DFT results

the reaction NbCl5(g) + 2 SiCl4(g) + 13/2 H2(g) → NbSi2(s) + 13 HCl(g) | CCSD(T) with measured sublimation enthalpies and rev-vdW-DF2's formation energy of the solid | reaction enthalpy at 298 K: 6.51 eV
wurtzite ZnO(101̄0) (initially clean) at a coverage of 4.5 HF/nm², 1.34 nm² surface cell | r2SCAN+rVV10 (remark: a rebuilt layer, which a real surface needn't reach) | q_F from Bader charge analysis, averaged over added F with 3 Zn in the first coordination shell: -0.78 e | mean F-Zn bond distance for added F coordinated to 3 Zn: 2.045 Å
adsorbate-free Ru(0001) surface, ordered monolayer of the carboxylic acid C13H23F3O2 (R-COOH → RCOO* + ½ H2, R = 12,12,12-trifluorododecyl) | BEEF-vdW on rev-vdW-DF2 geometries (remark: this kind of calculation missed its lab check) | packing density with the lowest energy per molecule among 3.17, 3.97 and 4.54: 3.97 molecules/nm²
zinc-blende InP (F-43m), Bi on P's site, neutral, 1e20 defects/cm³ | r2SCAN + T-matrix and Boltzmann transport (remark: this method missed its lab check) | phonon thermal conductivity at 300 K with the defect's mass mismatch but unchanged force constants: 23.3 W/m·K | lattice thermal conductivity at 300 K with defect scattering from force-constant changes only: 35.7 W/m·K